First-principles data

compound	system	method	remark	result
clean m-HfO2(-111)	C atom (bonded to O and Co; one of 5 alike) of intact adsorbed dicobalt hexacarbonyl tert-butylacetylene, coverage 0.76 per nm²	PBEsol ΔSCF on r2SCAN+rVV10 geometries	not checked against measurements; at best metastable, as a reacted form is lower; less sure, as electrons probably drifted into a level that the hole pulls down	core-level C 1s binding-energy shift (relative to C bonded to O and Co in gaseous CCTBA, a mean over 6 such atoms) -1.05 eV
α-cristobalite SiO2(101) with 4.9 single silanols per nm²	C atom (in a molecule with no bond to the surface; bonded to 3 H and Si; one of 3 alike) of intact adsorbed trimethyl(pyrrolidino)silane, coverage 0.61 per nm²	HSE06 ΔSCF on r2SCAN+rVV10 geometries	not checked against measurements	core-level C 1s binding-energy shift (relative to C bonded to 3 H and Si in gaseous SiMe3(NC4H8)) 0.05 eV
amorphous Al2O3 with 7.2 OH groups/nm²	C atom (bonded to 2 H, N and C; one of 4 alike) of intact adsorbed Zr(NEtMe)4, coverage 0.45 per nm²	r2SCAN ΔSCF on r2SCAN+rVV10 geometries	not checked against measurements; one small patch, and a learned potential made the glass; the surface is metastable, as it has a lower form; at best metastable, as a reacted form is lower; a bond of the surface opens	C 1s CLS relative to the free Zr(NEtMe)4 molecule, C bound to 2 H, N and C -0.05 eV; initial-state part of the C 1s shift (relative to C bonded to 2 H, N and C in gaseous Zr(NEtMe)4) 0.68 eV; final-state (screening) part of the C 1s shift (relative to C bonded to 2 H, N and C in gaseous Zr(NEtMe)4) -0.73 eV
H-covered Ru(0001) (θ = 1 ML, fcc sites)	C atom (in a molecule with no bond to the surface; bonded to H and 2 C; one of 5 alike) of intact adsorbed PhSH, coverage 0.99 per nm²	r2SCAN ΔSCF on r2SCAN+rVV10 geometries	not checked against measurements; a charge-transfer final state, so the main line may lie higher	core-level C 1s binding-energy shift (relative to C bonded to H and 2 C in gaseous PhSH, a mean over 5 such atoms, after adding the adsorbate-free surface's work function) -1.00 eV; final-state (screening) part of the C 1s shift (relative to C bonded to H and 2 C in gaseous PhSH, a mean over 5 such atoms, after adding the adsorbate-free surface's work function) -1.63 eV
clean (0001) surface of β-Si3N4	C atom (in C8H21N2Si; bonded to 3 H and C; one of 4 alike) of reacted SiH2(NEt2)2 (split into C8H21N2Si (on N and Si) and H (on Si)), coverage 0.67 per nm²	r2SCAN ΔSCF on r2SCAN+rVV10 geometries	not checked against measurements; the surface is metastable, as it has a lower form; other products may be lower	C 1s XPS binding-energy shift relative to C bonded to 3 H and C in gaseous bis(diethylamino)silane (BDEAS) 0.66 eV; initial-state part of the C 1s shift (relative to C bonded to 3 H and C in gaseous SiH2(NEt2)2) 1.68 eV; final-state (screening) part of the C 1s shift (relative to C bonded to 3 H and C in gaseous SiH2(NEt2)2) -1.02 eV